Calculations on LiZn4As3 (R-3m) with r²SCAN yield a calculated energy band gap of 0.35 eV.
Calculations on BaCuPS4 (I-4) with r2SCAN+rVV10 yield a calculated energy band gap of 2.26 eV.